Simulation summary

Q: What does r²SCAN give for the Si_Al–H_i complex in theta-Al2O3 (charge 0, C1 symmetry, atom: the defect's H, with 1 Si and 1 Al as neighbours)?
A: The Einstein wavenumber ν̃_E in the stiffest direction with the remaining atoms held fixed is 2199 cm^-1, the ν̃_E (intermediate-stiffness axis, all other atoms fixed) is 1727 cm^-1 and the Einstein-oscillator wavenumber ν̃_E for one atom vibrating along its axis of smallest force constant in an otherwise rigid lattice is 1293 cm^-1.

Task: estimate the r²SCAN result for the Si_In–v_Ga complex in CuAu-type In0.5Ga0.5As (In and Ga in alternate (001) planes (the real alloy is mostly random), charge -2, C1 symmetry, atom: the defect's Si, with 4 As as neighbours).
Answer: Einstein wavenumber ν̃_E in the stiffest direction with the remaining atoms held fixed 346 cm^-1, ν̃_E (intermediate-stiffness axis, all other atoms fixed) 312 cm^-1 and Einstein-oscillator wavenumber ν̃_E for one atom vibrating along its axis of smallest force constant in an otherwise rigid lattice 307 cm^-1

Task: estimate the r²SCAN result for Al on Y's site next to interstitial O in cubic Y2O3 (Ia-3) (charge -2, C1 symmetry, atom: the defect's Al, with 4 O as neighbours).
Answer: Einstein wavenumber ν̃_E in the stiffest direction with the remaining atoms held fixed 505 cm^-1, ν̃_E (intermediate-stiffness axis, all other atoms fixed) 499 cm^-1 and Einstein-oscillator wavenumber ν̃_E for one atom vibrating along its axis of smallest force constant in an otherwise rigid lattice 482 cm^-1

Task: estimate the RPBE result for the O_N–v_B complex in hexagonal BN (at the measured lattice, charge -1, C2v symmetry, atom: the defect's O, with 2 B as neighbours).
Answer: Einstein wavenumber ν̃_E in the stiffest direction with the remaining atoms held fixed 973 cm^-1

Task: estimate the r²SCAN result for the C_O–Ga_Zr complex in monoclinic ZrO2 (No. 14) (charge +3, at a 3-fold site of O, C1 symmetry, atom: the defect's C, with 2 O and 1 Ga as neighbours).
Answer: Einstein wavenumber ν̃_E in the stiffest direction with the remaining atoms held fixed 1210 cm^-1, ν̃_E (intermediate-stiffness axis, all other atoms fixed) 1173 cm^-1 and Einstein-oscillator wavenumber ν̃_E for one atom vibrating along its axis of smallest force constant in an otherwise rigid lattice 481 cm^-1

Task: estimate the r²SCAN result for the B_Ga–Li_Ga complex in GaN (charge -1, C1 symmetry, atom: the defect's B, with 4 N as neighbours).
Answer: Einstein wavenumber ν̃_E in the stiffest direction with the remaining atoms held fixed 664 cm^-1, ν̃_E (intermediate-stiffness axis, all other atoms fixed) 627 cm^-1 and Einstein-oscillator wavenumber ν̃_E for one atom vibrating along its axis of smallest force constant in an otherwise rigid lattice 579 cm^-1

Task: estimate the r²SCAN result for the P_Si–P_Si complex in zircon-type ZrSiO4 (charge 0, Cs symmetry, atom: the defect's P with the shorter distance to its nearest O, with 4 O as neighbours) (remark: the structure may be metastable in r2SCAN).
Answer: Einstein wavenumber ν̃_E in the stiffest direction with the remaining atoms held fixed 798 cm^-1, ν̃_E (intermediate-stiffness axis, all other atoms fixed) 719 cm^-1 and Einstein-oscillator wavenumber ν̃_E for one atom vibrating along its axis of smallest force constant in an otherwise rigid lattice 688 cm^-1

Task: estimate the r²SCAN result for F on C's site next to Si on C's site in 4H-SiC (P63mc) (4H polytype, charge -1, C1 symmetry, atom: the defect's F, with 1 Si as neighbours) (remark: the structure may be metastable in r2SCAN).
Answer: Einstein wavenumber ν̃_E in the stiffest direction with the remaining atoms held fixed 710 cm^-1, ν̃_E (intermediate-stiffness axis, all other atoms fixed) 244 cm^-1 and Einstein-oscillator wavenumber ν̃_E for one atom vibrating along its axis of smallest force constant in an otherwise rigid lattice 173 cm^-1

Task: estimate the PBEsol at r2SCAN's lattice result for Si on Hf's site next to Ta on Hf's site in HfZrO4 (Pc) (polar orthorhombic phase, Hf and Zr in alternate (001) planes, charge -1, C1 symmetry, atom: the defect's Si, with 3 O as neighbours).
Answer: Einstein wavenumber ν̃_E in the stiffest direction with the remaining atoms held fixed 411 cm^-1

Q: What does r²SCAN give for the As_Ge–B_Ge complex in Ge (at the measured lattice, charge 0, C3v symmetry, atom: the defect's B, with 3 Ge and 1 As as neighbours)?
A: The Einstein wavenumber ν̃_E in the stiffest direction with the remaining atoms held fixed is 521 cm^-1, the ν̃_E (intermediate-stiffness axis, all other atoms fixed) is 520 cm^-1 and the Einstein-oscillator wavenumber ν̃_E for one atom vibrating along its axis of smallest force constant in an otherwise rigid lattice is 453 cm^-1.

Task: estimate the r²SCAN result for B on Ga's site next to a vacancy of As in zinc-blende GaAs (F-43m) (charge +1, Cs symmetry, atom: the defect's B, with 3 As as neighbours).
Answer: Einstein wavenumber ν̃_E in the stiffest direction with the remaining atoms held fixed 592 cm^-1, ν̃_E (intermediate-stiffness axis, all other atoms fixed) 588 cm^-1 and Einstein-oscillator wavenumber ν̃_E for one atom vibrating along its axis of smallest force constant in an otherwise rigid lattice 357 cm^-1